HfTiIr4Zn2 (I-4m2); optB88-vdW; electronic density of states near the Fermi level (within about 0.4 eV): 0.427 states/eV per atom
Rh₂USi₂ (#139); AM05; magnetic moment per atom: 0.0 μ_B/atom
ScCrO$_4$ (I4$_1$/amd), input structure in space group I41/amd; MS-B86bl (remark: doubtful: it includes the strain energy of another functional's geometry); E$_{form}$: -2.3 eV per atom
Mn2SeTe (Pmmn); r2SCAN (remark: not the ground state); volume: 23 A^3/atom
BaSrCuP$_2$ (Cmc2$_1$), +2% biaxial strain in (001), no Poisson relaxation; PET-OMAD-S (machine-learned potential); strain energy per atom: 6.838 meV atom⁻¹; average in-plane stress (tensile positive): 1.971 GPa
K$_2$CdCl$_4$ (C2/m); r2SCAN; volume: 27 A^3/atom
CuBi (Pmma), -1% biaxial strain parallel to (001); r2SCAN+D3(BJ); volume: 21 A^3/atom
Ca$_3$Cu$_2$O$_4$Cl$_2$ (I4/mmm), -2% biaxial strain parallel to (100); PET-OMat-S (machine-learned potential); volume: 14 A^3/atom
MgCd$_4$S$_4$Se (Imm2); PBEsol; lowest q = 0 optical phonon frequency ν$_{opt}$ (minus sign if imaginary): 37.64 cm⁻¹
CrAsS2 (C2/m); SevenNet-l3i5 (machine-learned potential) (remark: doubtful: it relaxed to a cell whose proportions differ from the given one's by over 8%); E$_{form}$: -0.4 eV per atom
C$_7$H$_6$IN$_3$O$_4$S$_2$ (P1); rVV10 (remark: doubtful); average electron effective mass: 4.37 mₑ
BeCu$_2$GeS$_4$ (I$\bar{4}$), -1.5% biaxial strain parallel to (001); LAK; median photon energy of the optical transitions: 6.111 eV
stannite Cu$_2$CdGeSe$_4$; WC; E$_{form}$: -0.3 eV per atom
Hg$_8$SSe$_7$ (P3m1); r2SCAN; volume: 29 A^3/atom
Hf$_2$FeN (R$\bar{3}$m); MACE-MPA-0 (machine-learned potential); volume: 14 A^3/atom
SrScS2 (R-3m); HSE06; volume: 22 A^3/atom